We ran r2SCAN on CuScSnSe3 (Pnma) and found that its electron mass (along b) is 0.74 m_e, its electron mass (along a) is 1.1 m_e and its electron mass (along c) is 1.3 m_e.

We ran r2SCAN on Cu4ZnFeGe2S8 (Amm2) and found that its quadrupole coupling size (Zn) is 6.76 MHz, its highest NQR line (Zn) is 2.03 MHz, its field gradient Vzz (Fe) is -10.9 ×10²¹ V/m² and its field gradient's asymmetry (Fe) is 0.02.

We ran r2SCAN on Hg2CuTi-type Fe2CrGa and found that its unscreened plasma energy of free electrons is 4.18 eV, its lowest plasmon is 15.94 eV, its plasmonic quality −ε1/ε2 at 633 nm is 0.10, its sunlight absorbed by an opaque piece is 45 %, its daylight through a 10 nm film is 24 % and its mean interband ε2 from 800 to 2500 nm is 24.

When Hf2Zn3In (Fmmm) is calculated with r2SCAN, the colour CIELAB (L*) is 74, the colour CIELAB (a*) is 1, the colour CIELAB (b*) is 5 and the colour CIELAB (C*) is 6.

When LaNi3B (Imma) is calculated with r2SCAN, the absorption of a small sphere in water (400 to 700 nm) is 17 μm²/μm³ and the absorption of a small sphere in water (700 to 1350 nm) is 4.3 μm²/μm³.

When MnFe2(PO4)2·2H2O (P-1) is calculated with r2SCAN+U, the electron density of states mass is 10 m_e, the effective density of conduction states at 300 K is 8.5e+20 per cm³, the distance to the next conduction band of its spin is 0.00 eV, the hole density of states mass is 20 m_e, the effective density of valence states at 300 K is 2.2e+21 per cm³ and the distance to the next valence band of its spin is 0.00 eV.

We ran r2SCAN on Sc4Ag3Au (P4/mmm) and found that its bulk modulus is 95 GPa.

When CsKSiSe2S (C2/m) is calculated with r2SCAN with spin–orbit coupling, the valence spin splitting is 0.00 meV, the valence spin splitting coefficient α is 0.00 eV Å, the conduction spin splitting is 0.00 meV and the conduction spin splitting coefficient α is 0.00 eV Å.

When La2Au3Ga (Pmm2) is calculated with r2SCAN, the width of hyperbolic range is 0.00 eV and the mean interband ε2 from 800 to 2500 nm is 44.

We ran r2SCAN on Ca2RuAl3 (R-3m) and found that its permittivity at 633 nm (ε1) is -2.3 and its permittivity at 633 nm (ε2) is 19.

We ran r2SCAN on SrCdGa3 (I-4m2) and found that its plasma frequency is 4.79 eV, its rms Fermi velocity is 9.21 ×10⁵ m/s, its resistivity times mean free path is 20.5 ×10⁻¹⁶ Ω m², its lowest plasma frequency is 3.66 eV, its highest plasma frequency is 5.27 eV and its resistivity times mean free path along best axis is 17.6 ×10⁻¹⁶ Ω m².

When BiMgMn2O6 (R3) is calculated with r2SCAN+U, the elastic constant (C11) is 264 GPa, the elastic constant (C12) is 155 GPa, the elastic constant (C13) is 98.7 GPa, the elastic constant (C33) is 221 GPa, the elastic constant (C44) is 39.3 GPa and the elastic constant (C14) is 30.5 GPa.